Computed values

Calculations on the gas-phase dissociation Nb(iPr)F4 → Nb(iPr)F3 + F with ωB97M-V//ωB97X-D3(BJ) (remark: not checked against measurements) yield a BDE at 0 K of 5.34 eV.
With PBE0-D3(BJ)//ωB97X-D3(BJ), we obtain for the gas-phase dissociation Hf(OMe)3(OSiMe3) → Hf(OMe)2(OSiMe3) + OCH3 (remark: not checked against measurements) a BDE at 0 K of 4.93 eV.
Calculations on the gas-phase dissociation SnH3(hmds) → SnH2(hmds) + H (hmds: bis(trimethylsilyl)amido) with B2GP-PLYP-D3(BJ)//ωB97X-D3(BJ) (remark: not checked against measurements) yield a BDE at 0 K of 3.05 eV.
Calculations on the gas-phase dissociation Hf(OMe)4(OMe2) → Hf(OMe)3(OMe2) + OCH3 with PBE0-D3(BJ)//ωB97X-D3(BJ) (remark: not checked against measurements) yield a BDE at 0 K of 4.89 eV.
Calculations on the gas-phase dissociation B(NH2)(NHtBu)2 → B(NH2)(NHtBu) + NHtBu with ωB97M-V//ωB97X-D3(BJ) (remark: not checked against measurements) yield a BDE at 0 K of 5.04 eV.
Calculations on the dissociation of gaseous Sn(GeH$_3$)Cl$_3$ into SnCl$_3$ and GeH$_3$ with CCSD(T)//ωB97X-D3(BJ) (remark: not checked against measurements) yield a BDE at 0 K of 2.71 eV.
With B2GP-PLYP-D3(BJ)//ωB97X-D3(BJ), we obtain for the gas-phase dissociation ScH(tBu)2 → ScH(tBu) + tBu (remark: not checked against measurements) a BDE at 0 K of 2.66 eV.
With r²SCAN-D4//ωB97X-D3(BJ), we obtain for the gas-phase dissociation NbF5(SMe2) → NbF5 + Me2S (remark: not checked against measurements) a BDE at 0 K of 0.90 eV.